DFT results

uncharged OV defect in a (+1.5, −0.5, 0)%-strained 3C-SiC crystal / ΔSCF r2SCAN with transition dipole from the orbitals / τ_rad 31.9 ns
h-BN at a strain of (+0.8%, +0.8%) with C substituting for B at (0,0) and (1,1) and for N at (-1,-1), (0,0) and (1,1) and with O substituting for N at (-1,0) / r2SCAN ΔSCF energy and orbital transition dipole, with a fixed refractive index / τ_rad 1.80 ns